Compound	Symmetry	System	Method	Result
Pt2Al	Fm-3m	Ir substituting for Pt, 1 in 16	HSE06	density of states within about 0.4 eV of the Fermi energy 0.272 states/eV per atom
Nb₂Mo₃	R3̄m, #166	-	r2SCAN	density of states within about 0.4 eV of the Fermi energy 0.543 states/eV per atom
La₂Ir₄CuP₃	P4̄m2, #115	Ca_La, 1 out of 6	PBEsol	density of states within about 0.4 eV of the Fermi energy 0.378 states/eV per atom
BaCa2LaNi	P4/mmm	neutral La-on-Ba antisite, 30-atom cell	LDA	density of states within about 0.4 eV of the Fermi energy 1.074 states/eV per atom
SrNiSi	P4/nmm, #129	neutral v_Sr, cell size N_atoms = 24	HSE06	density of states within about 0.4 eV of the Fermi energy 0.557 states/eV per atom
Ca₅Ir₂Bi	Fmmm, #69	neutral Ir_Ca (14-fold site), cell size N_atoms = 32	r2SCAN	density of states within about 0.4 eV of the Fermi energy 0.476 states/eV per atom
CaRhGe2	C2/m	Cu substituting for Rh, 1 in 8	rev-vdW-DF2	density of states within about 0.4 eV of the Fermi energy 0.471 states/eV per atom
Ti₃Ta₂Ge₃	P6₃/mcm, #193	neutral Cᵢ, cell size N_atoms = 32	LDA	density of states within about 0.4 eV of the Fermi energy 0.610 states/eV per atom
Ca₃YAu₄	Im3̄m, #229	Na_Ca, 1 out of 12	PBEsol	density of states within about 0.4 eV of the Fermi energy 0.612 states/eV per atom
MgFe₂	P6₃/mmc, #194	-	LDA	density of states within about 0.4 eV of the Fermi energy 1.060 states/eV per atom; spin polarization around the Fermi energy -20.47 %; maximum site-projected spin moment 2.137 μB
MgTi₄S₈	R3̄m, #166	Se_S (4-fold site), Se doping level: 3.12%	r2SCAN-L	density of states within about 0.4 eV of the Fermi energy 0.508 states/eV per atom
V₈Ga₂PbSi	I4/mmm, #139	-	BLYP	density of states within about 0.4 eV of the Fermi energy 0.785 states/eV per atom
Nb₆VPt	I4/mmm, #139	-	PBEsol	density of states within about 0.4 eV of the Fermi energy 0.928 states/eV per atom
Ca₂CuO₃	Immm, #71	Se_Cu, 1 out of 5	optB88-vdW	density of states within about 0.4 eV of the Fermi energy 0.118 states/eV per atom
La₂AsSe	I4₁/amd, #141	Sn_As, 1 out of 8	HSE06	density of states within about 0.4 eV of the Fermi energy 0.303 states/eV per atom
IrPdZnSn	I4̄m2, #119	neutral v_Sn, cell size N_atoms = 32	r2SCAN+D3(BJ)	density of states within about 0.4 eV of the Fermi energy 0.284 states/eV per atom